First-principles data

According to r2SCAN+rVV10 shifted to the HSE06 gap, InSr3As3 in Pnma has a refractive index extrapolated to infinite wavelength of 2.99, an electronic part of the relative permittivity (ε_el) of 8.92, an optical constant n at 589 nm of 3.41, a double refraction at long wavelengths of 0.042, a Δn at 589 nm of 0.216 and a direct-transition absorption onset at α = 1 × 10⁴ cm⁻¹ of 1.23 eV.

According to r2SCAN+rVV10, In2CuAgSe4 in I-4 has a formation energy per atom of -0.51 eV atom⁻¹.

According to r²SCAN, Ag2PdCa8 in C2/m has a formation energy per atom of -0.22 eV atom⁻¹.

At the r2SCAN with spin–orbit coupling level, CH2N4O in P41212 shows a spin-orbit-induced spin splitting in the valence band of 0.00 meV and a spin splitting of the conduction band of 1 meV.